| Formula | System | Functional | Remark | Result |
|---|---|---|---|---|
| adsorbed O2 on 4H-SiC(000-1):H with every surface C site bearing one H | 1.02 intact molecules per nm² | RPBE-D3//r²SCAN+rVV10 | not checked against measurements; the gap nearly closes, so it's sensitive to the cell and method; at best metastable, as a reacted form is lower in r2SCAN+rVV10 | energy of adsorption, negative when adsorption is favorable -0.12 eV |
| Ni(dmap)2 adsorbed on Al/Ni-terminated NiAl(110) precovered with 12.2 Al per nm² | 1.64 nm² cell, dmap: 1-dimethylamino-2-propoxide | r²SCAN+rVV10//rev-vdW-DF2 | the same calculation in rev-vdW-DF2 missed its lab check on clean surfaces | Ead (negative = bound) -2.80 eV; change in E_ads with respect to the pristine surface (positive = less strongly bound) -0.30 eV |
| Ta(NtBu)(NEt2)3 adsorbed on Ge(100)-(2×1), with one OH and one H on each dimer, and every OH on the same side of the row | 0.39 intact molecules per nm² | ωB97M-V//r²SCAN+rVV10 | not checked against measurements; at best metastable, as a reacted form is lower in r2SCAN+rVV10 | energy of adsorption, negative when adsorption is favorable -1.13 eV |
| Al(CH3)ClI adsorbed on the ZrAl3(110) surface, D0₂₃ structure, Al-terminated | - | optB88-vdW//rev-vdW-DF2 | the same calculation in rev-vdW-DF2 missed its lab check; some starts fell apart, so it may be short-lived | Ead (negative = bound) -2.00 eV; formation energy (reference states: Al(s), CH4(g), HCl(g), HI(g), H2(g)) -3.64 eV |